Computed values

Formula	Space group	Case	Theory	Remark	Ionization energy [eV]
Ba2LaBiO6(11-1) surface	C2/m	O termination above 2 Ba, from the bulk band edges	HSE	-	4.94
LiBeP	P4/nmm	(001) surface, ending in Li over P, from the bulk band edges	r²SCAN	-	3.15
WSiO5	C2/c	(001) surface, ending in half a plane of SiO over O, from the bulk band edges	HSE	-	9.84
Cs3B6H12Se4Br(10-10) surface	P63mc	2 H termination above Se, B, half a layer of H, B2H2 and Se, from the bulk band edges	HSE	-	7.16
BiInS(40-1) surface	C2/m	Bi termination above InS, from the bulk band edges	r2SCAN+rVV10	-	5.03
low-temperature trivanadium pentoxide(001) surface	-	half a layer of O termination above 2 O, 2 V, 2 O, 2 V, 2 O, 2 V, 2 O, 2 O, 2 O, 2 V and 2 O, from the bulk band edges	r2SCAN+U	-	5.11
Mg2AsN3(010) surface	Cmc21	N termination above Mg2As, from the bulk band edges	r²SCAN	-	5.30
diruthenium trisilicide (Ru2Si3)	Pbcn	(100) slab, half a layer of Si termination above Si and 2 Ru, from the bulk band edges	HSE	-	5.01
IrSbSe4(100) surface	C2/m	Se termination above Se and IrSb, from the bulk band edges	HSE	-	5.66
Sr3LaP3(210) surface	P213	2 Sr termination above P, from the bulk band edges	HSE	-	3.32
YSbF8	P21/m	(100) surface, ending in F over half a plane of F and Sb, from the bulk band edges	HSE	-	11.23
stillwellite-type barium borophosphate(11-20) surface	-	2 O termination above 2 O, Ba2P2, 2 O, B, O, 2 O and 2 O, from the bulk band edges	HSE	-	8.00
ordered Hg0.5Cd0.5Te(100) surface	P-4m2	CdTe termination above HgTe, from the bulk band edges	HSE	-	5.41
laurite (ruthenium(IV) sulfide)	-	(111) slab, 3 S termination above S, from the bulk band edges	r²SCAN	-	6.63
Dy3CoAlS7(10-10) surface	P63	half a layer of Co termination above S, S, S, Dy, Dy, S, AlS, Dy, S, S, S, S, Dy, AlS, S, Dy, Dy, S, S, S and 2 Co, from the bulk band edges	r²SCAN	4f levels left out	5.83
FePtSbO6	P-31c	(10-10) surface, ending in PtO2 (out of PtSbO4) over SbO2 (out of PtSbO4) and Fe2O4, from the bulk band edges	HSE	-	7.07